Computed values

According to rev-vdW-DF2, the reaction H2O* + I* → HI* + OH* on Pt(111) (remark: this method missed its lab check; probably too high; no saddle, and the path may rise further; the top lies below the separated reactants or products) has an energy of the proposed path's top above the separately adsorbed reactants of 2.17 eV.
According to RPBE//rev-vdW-DF2, the reaction AlH(CH3)2Cl* + NiCl* → Al(CH3)2Cl* + NiHCl* on the Al-terminated Ni2Al3(10-11) surface (remark: no saddle was found on the path) has an energy of the proposed path's top above the separately adsorbed reactants of 0.54 eV.
According to RPBE//rev-vdW-DF2, the step in which adsorbed Al(C2H5)2 and adsorbed RuF5 react to give adsorbed Al(C2H5)2F and adsorbed RuF4 on Al/Ru-terminated RuAl(110) (remark: a lower minimum lies just before the saddle; no saddle was found on the path; further bonds break past the saddle; the top lies below the separated reactants or products) has an energy of the proposed path's top above the separately adsorbed reactants of -0.13 eV.